First-principles data

When N on O's site next to Zn on Al's site in α-Al2O3 in R-3c (charge 0, spin 1, about C1 symmetry, nucleus: O with 3 Al at 1.83 to 1.93 Å and 1 Zn at 2.14 Å, 2.68 Å from the atom with the most spin) is calculated with r2SCAN on HSE06 geometries (remark: in a test radical the isotropic part was over 25% off the all-electron value), the isotropic ¹⁷O HFCC is -10.5 MHz and the ¹⁷O anisotropic HFCC A_aniso (A∥ = A_iso + 2A_aniso) is -6.83 MHz. We ran r2SCAN on HSE06 geometries on a complex of a substitutional N impurity at the O site and a substitutional N impurity at the O site in HZO (HfZrO4) in Pc, #7 (polar orthorhombic phase, Hf and Zr in alternate (001) planes, charge -1, spin 1/2, on the O site with 2 Hf and 1 Zr at a mean 2.11 Å and the O site with 2 Hf and 2 Zr at a mean 2.19 Å, about C1 symmetry, nucleus: O with 2 Zr at 2.14 to 2.26 Å and 2 Hf at 2.15 to 2.25 Å, 2.79 Å from the atom with the most spin) (remark: this charge is never the stable one; in a test radical the isotropic part was over 25% off the all-electron value) and found that its isotropic ¹⁷O HFCC is -12.5 MHz and its ¹⁷O anisotropic HFCC A_aniso (A∥ = A_iso + 2A_aniso) is -4.52 MHz. When a complex of a substitutional C impurity at the O site and a substitutional Lu impurity at the Hf site in monoclinic hafnia in P2_1/c, #14 (charge +2, spin 1/2, on the O site with 3 Hf at a mean 2.08 Å, about C1 symmetry, nucleus: O with 1 C at 1.37 Å, 1 Hf at 2.13 Å and 1 Lu at 2.28 Å, 1.37 Å from the atom with the most spin) is calculated with DD-PBE0 on HSE06 geometries, the isotropic ¹⁷O HFCC is -13.3 MHz, the ¹⁷O anisotropic HFCC A_aniso (A∥ = A_iso + 2A_aniso) is -21.4 MHz, the ¹⁷O NQCC is -7.64 MHz and the Voronoi atomic spin population ρ is 0.122 electrons. When Ru on Zr's site in monoclinic ZrO2 in P21/c (charge -1, spin 1/2, about C1 symmetry, nucleus: O with 3 Zr at 2.14 to 2.26 Å and 1 Ru at 2.16 Å, 2.16 Å from the atom with the most spin) is calculated with DD-PBE0 on HSE06 geometries, the isotropic ¹⁷O HFCC is -9.44 MHz, the ¹⁷O anisotropic HFCC A_aniso (A∥ = A_iso + 2A_aniso) is -4.04 MHz, the ¹⁷O NQCC is -2.25 MHz and the Voronoi atomic spin population ρ is 0.021 electrons.